DFT results

crystal; system; functional; remark; mean length of the stretching bonds [Å]
hydroxylated (101) face of α-cristobalite SiO₂ with 4.9 OH nm⁻² present as single silanols; band of the symmetric C-H stretch of CH3 bonded to N (2 modes per cell) at the reacting site after the step O-SiMe3* + Sn(NMe2)4 → O-Sn(NMe2)3* + SiMe3(NMe2) (earlier: SiMe3(NMe2) binds at O-H and loses NMe2 as HNMe2), cell area 1.6 nm²; PBEsol; the product may have lower forms; 1.109